Within HSE06, with the vacuum from r2SCAN+rVV10, a (0001)-oriented K<sub>3</sub>Ag<sub>3</sub>As<sub>2</sub> surface (R-3m) is found to have a HSE06 ionisation potential (IP) of 2.87 eV and an EA (HSE06) of 1.23 eV.

Within HSE06, with the vacuum from r2SCAN+rVV10, a (10-14)-oriented TlYS<sub>2</sub> surface (R-3m) is found to have a HSE06 ionisation potential (IP) of 4.47 eV and an EA (HSE06) of 2.42 eV.

Within HSE06, with the vacuum from r2SCAN+rVV10, a (0001)-oriented GaAlPSe surface (P-3m1) is found to have a HSE06 ionisation potential (IP) of 4.93 eV and an EA (HSE06) of 3.21 eV.

Within HSE06, with the vacuum from r2SCAN, a (110)-oriented TlAlO<sub>2</sub> surface (Ima2) is found to have a HSE06 ionisation potential (IP) of 5.73 eV and an EA (HSE06) of 2.06 eV.